Q: What does r²SCAN+rVV10 give for (0001)-oriented wurtzite-type AlN between Ru(0001) electrodes at zero bias (8 cation planes thick, hcp Ru strained to fit the film, abrupt single-domain model) (remark: not checked against measurements)?
A: The out-of-plane polarization in the film's middle as a share of the bulk's is 100 %.

Task: estimate the r²SCAN+rVV10 result for a shorted capacitor of polar (Pca21) Hf0.5Zr0.5O2 (111) between Ru(0001) electrodes (6 cation planes thick, ordered alloy, hcp Ru strained to fit the film, abrupt single-domain model, polarization counted from cubic fluorite, with Y in place of all the outermost cations and 1/2 O removed for each outermost cation at its top interface, polarized away from the top interface) (remark: not checked against measurements).
Answer: out-of-plane polarization in the film's middle as a share of the bulk's 84 %

Task: estimate the r²SCAN+rVV10 result for tetragonal-phase (P4mm) PbTiO3(001) with SrO-terminated SrRuO3(001) top and bottom contacts shorted together (17 cation layers, TiO2-terminated, -3% biaxial strain, cubic perovskite SrRuO3 strained to match the film, abrupt interfaces, single domain) (remark: not checked against measurements; carriers spilled into the film in r2SCAN+rVV10, so barriers and fields reflect a pinned band edge, not the interface).
Answer: out-of-plane polarization in the film's middle as a share of the bulk's 79 %

Q: What does r²SCAN+rVV10 give for (001)-oriented polar orthorhombic ZrO2 (space group Pca2_1) between short-circuited tantalum-terminated TaN(111) electrodes (d = 8 cation planes, B1-phase TaN strained to be commensurate with the film, one domain, abrupt junctions, P referred to the cubic fluorite parent phase) (remark: not checked against measurements; an electrode reconstructed)?
A: The out-of-plane polarization in the film's middle as a share of the bulk's is 114 %.

Task: estimate the r²SCAN+rVV10 result for a shorted metal-ferroelectric-metal structure of Pca2_1 Hf0.5Zr0.5O2(001) with Mo(110) as top and bottom electrodes (8 cation layers thick, ordered alloy under -1% biaxial strain, bcc Mo strained to match the film, abrupt interfaces, single domain, polarization relative to cubic fluorite) (remark: not checked against measurements).
Answer: out-of-plane polarization in the film's middle as a share of the bulk's 102 %

Q: What does r²SCAN+rVV10 give for a shorted capacitor of polar (Pca21) HfO2 (001) between Ta-ended TaC(111) electrodes (8 cation planes thick, rock-salt TaC strained to fit the film, abrupt single-domain model, polarization counted from cubic fluorite) (remark: not checked against measurements)?
A: The out-of-plane polarization in the film's middle as a share of the bulk's is 110 %.

Task: estimate the r²SCAN+rVV10 result for a parallel-plate capacitor of wurtzite-type Al0.67Sc0.33N(0001) with both Pt(111) plates grounded (8 cation planes thick, ordered alloy with zigzag chains of the rarer cation, fcc Pt strained to fit the film, abrupt single-domain model, with 1/3 N removed and 1/3 O added for each outermost cation at its top interface, polarized toward the top interface) (remark: not checked against measurements).
Answer: out-of-plane polarization in the film's middle as a share of the bulk's 98 %

Task: estimate the r²SCAN+rVV10 result for a capacitor at V = 0 (film: wurtzite AlN (0001), both electrodes: TiN (111) with N termination) (8 cation layers thick, rock-salt TiN strained to match the film, abrupt interfaces, single domain) (remark: not checked against measurements; an electrode reconstructed).
Answer: out-of-plane polarization in the film's middle as a share of the bulk's 101 %